- Ag₂Pt₃ (0001) surface [R3̄m], film 11.7 angstroms in thickness: PET-OMat-S (machine-learned potential) E_surf 1.03 J m⁻²
- La2Rh [R-3m], (11-20) surface, 8.5 Å film: PET-OMat-S (machine-learned potential) E_surf 0.78 J m⁻²
- GaPtSr (112̄0) surface [P6̄m2], film 8.6 angstroms in thickness: HSE06 (remark: doubtful: it includes the strain energy of another functional's geometry) E_surf 0.82 J m⁻²
- CoGeZr (010) surface [Pnma], film 9.7 angstroms in thickness: WC (remark: doubtful: it includes the strain energy of another functional's geometry) E_surf 2.45 J m⁻²
- NiHfAs2 [Pnma], (001) surface, 19.4 Å film: PBEsol E_surf 1.56 J m⁻²
- RuSn (110) surface [Pm3̄m], film 4.5 angstroms in thickness: PBEsol E_surf 1.44 J m⁻²
- Ti2Se3 [R-3c], (10-11) surface, 7.8 Å film: LDA (remark: doubtful: it includes the strain energy of another functional's geometry) E_surf 1.13 J m⁻²
- AlBCu₂S₄ (100) surface [I4̄], film 7.6 angstroms in thickness: HSE06 E_surf 1.11 J m⁻²
- CrFeSb4 [P2/m], (110) surface, 8.3 Å film: HSE06 (remark: doubtful: it includes the strain energy of another functional's geometry) E_surf 0.35 J m⁻²
- CaCo₂Sn₂ (101) surface [I4/mmm], film 3.9 angstroms in thickness: MACE-MPA-0 (machine-learned potential) E_surf 0.91 J m⁻²
- AlMg₃Y₃Zn₂ (101̄0) surface [P6̄2m], film 13.1 angstroms in thickness: PET-OMat-S (machine-learned potential) E_surf 1.12 J m⁻²
- Na₂O₆TeTi (112̄0) surface [R3̄], film 8.1 angstroms in thickness: MACE-MPA-0 (machine-learned potential) E_surf 0.89 J m⁻²